Simulation summary

otherwise H-terminated Si(001)-(2×1) with rebonded SB steps, reaction Ge2H6(g) → GeH3* + GeH3* (dissociative adsorption) at the two atoms of the upper terrace's last dimer (bare Si and bare Si), slab model with a 4.73 nm² lateral cell by HSE06-D3(BJ)//r2SCAN+rVV10 with a ωB97M-V cluster correction (remark: not checked against measurements) => adsorption energy of the reactant before it reacts (negative values mean binding) -0.49 eV
hydroxylated (101) face of α-cristobalite (SiO$_{2}$) bearing 4.9 Q³ silanols per nm², etch step (*O)2TiF2 + H2O(g) → (*O)TiF2(OH) + *OH (H2O breaking the Ti-O back bond; once the site has reacted with 1 HF; Ti in place of the reacting Si atom; the site also has a dative bond to *OH), simulation box with 1.63 nm² in-plane area by rev-vdW-DF2//r2SCAN+rVV10 (remark: not checked against measurements) => ΔE$_{ads}$ prior to reaction (< 0 when bound) -0.62 eV, ΔE (separated reactants → product) 0.06 eV